{"formula": "reaction N2H4* → NH2NH* + H* on Ru(10-15) precovered with 1.2 DMBD per nm²", "case": "1.69 nm² cell, dmbd: 2,3-dimethylbutadiene", "xc": "harmonic transition-state theory on RPBE//rev-vdW-DF2", "remark": "any barrier to entering the layer is left out", "log10(s_r) at 300 °C, with s_r the reactive sticking coefficient without blocking by the layer": -0.6}
{"formula": "the reaction MoF6* → MoF5* + F* on Si-terminated Mo3Si(110) precovered with 5.2 I per nm²", "case": "1.35 nm² cell", "xc": "harmonic transition-state theory on rev-vdW-DF2", "remark": "this method missed its lab check on clean surfaces' barriers; any barrier to entering the layer is left out; may be too fast, as any rise to the separated fragments isn't counted", "log10(s_r) at 300 °C, with s_r the reactive sticking coefficient without blocking by the layer": 0.0}
{"formula": "Si3H8* → SiH3SiH2* + SiH3* step on Si-terminated TaSi2(10-12) already holding 3.9 N(CH3)2* per nm²", "case": "in-plane cell area 1.53 nm²", "xc": "harmonic transition-state theory on r²SCAN+rVV10//rev-vdW-DF2", "remark": "the same calculation in rev-vdW-DF2 missed its lab check on clean surfaces' barriers; the surface itself rearranges; the layer rearranges into a higher form than its reference, and a lower one may exist; only an estimate, as no saddle converged", "log10(s_r) at 300 °C, with s_r the reactive sticking coefficient without blocking by the layer": -10.7}
{"formula": "decomposition of surface-bound NH3 to surface-bound NH2 and H on Mo(321) with 3.0 coadsorbed (CH3)3CN per nm²", "case": "in-plane cell area 1.67 nm²", "xc": "harmonic transition-state theory on r²SCAN+rVV10//rev-vdW-DF2", "remark": "the same calculation in rev-vdW-DF2 missed its lab check on clean surfaces' barriers; the layer has a lower arrangement that the search missed; counts from the reactant's rearranged layer; the top may be too high, as its layer is in a higher form than the reactant's; the search may have missed a lower arrangement of the layer; any barrier to entering the layer is left out", "log10(s_r) at 300 °C, with s_r the reactive sticking coefficient without blocking by the layer": 0.0}
{"formula": "reaction (CH3)2NNH2* → N(CH3)2* + NH2* on Ir(111) precovered with 1.9 (MeCp) per nm²", "case": "in-plane cell area 1.61 nm²", "xc": "harmonic transition-state theory on r²SCAN+rVV10//rev-vdW-DF2", "remark": "the same calculation in rev-vdW-DF2 missed its lab check on clean surfaces' barriers; any barrier to entering the layer is left out; may be too fast, as any rise to the separated fragments isn't counted", "log10(s_r) at 300 °C, with s_r the reactive sticking coefficient without blocking by the layer": 0.0}
{"formula": "H loss from adsorbed AlH(CH3)2 to give Al(CH3)2* and H* on the Al/Sc termination of Al3Sc(111) after preadsorption of 8.6 Br atoms nm⁻²", "case": "in-plane cell area 1.16 nm²", "xc": "harmonic transition-state theory on r²SCAN+rVV10//rev-vdW-DF2", "remark": "the same calculation in rev-vdW-DF2 missed its lab check on clean surfaces' barriers; the saddle has no imaginary mode on a rigid slab; any barrier to entering the layer is left out", "log10(s_r) at 300 °C, with s_r the reactive sticking coefficient without blocking by the layer": 0.0}
{"formula": "the reaction HI* → H* + I* on Al/Ir-terminated IrAl(110) precovered with 4.9 I per nm²", "case": "1.02 nm² cell", "xc": "harmonic transition-state theory on rev-vdW-DF2", "remark": "this method missed its lab check on clean surfaces' barriers; any barrier to entering the layer is left out", "log10(s_r) at 300 °C, with s_r the reactive sticking coefficient without blocking by the layer": 0.0}
{"formula": "reaction Al(N(CH3)2)3* → Al(N(CH3)2)2* + N(CH3)2* on Al-terminated RuAl(100) precovered with 1.9 (EtCp) per nm²", "case": "in-plane cell area 1.61 nm²", "xc": "harmonic transition-state theory on RPBE//rev-vdW-DF2", "remark": "the layer has a lower arrangement that the search missed; the layer rearranges into a higher form than its reference, and a lower one may exist; the search may have missed a lower arrangement of the layer; may be too fast, as any rise to the separated fragments isn't counted", "log10(s_r) at 300 °C, with s_r the reactive sticking coefficient without blocking by the layer": -22.4}